Calculated properties

crystal	method	remark	0 K thermochemical threshold energy [eV]
the gas-phase dissociative electron attachment e⁻ + Rh(O)H → RhH + O⁻	r2SCAN-D4//ωB97X-D3(BJ)	not checked against measurements	2.67